Crystal  System  Theory  Remark  Mean Mg polar displacement ⟨u_a⟩ [Å]  Average Mg polar off-centering along b [Å]  Mean polar off-centring of magnesium along the c axis [Å]  Ionic contribution to the polarization based on formal charges [μC/cm2]
cell of 16 MgO formula units in the NaCl structure with 2 Be substituting for Mg  single SQS, (111) film under +2% biaxial strain, space group P1, pseudocubic axes a ≤ b ≤ c  PBEsol  not checked against measurements; includes local shifts around the defects  0.029  0.029  0.017  20.7
rock-salt MgO with 1 Be for Mg in 16 formula units  (111) film clamped to the lattice of VN, space group Cm, pseudocubic axes a ≤ b ≤ c  LDA  not checked against measurements; includes local shifts around the defects  0.013  0.013  0.013  9.3
cell of 16 MgO formula units in the NaCl structure with 1 Be substituting for Mg  fully relaxed, R3m, pseudocubic setting, a ≤ b ≤ c  r2SCAN+rVV10  not checked against measurements; includes local shifts around the defects  0.017  0.017  0.017  11.3
cell of 16 MgO formula units in the NaCl structure with 4 Be substituting for Mg  single SQS, (111) film under -1% biaxial strain, space group P1, pseudocubic axes a ≤ b ≤ c  r2SCAN+rVV10  not checked against measurements; for one orientation of the dopants; includes local shifts around the defects  0.043  0.047  0.071  50.4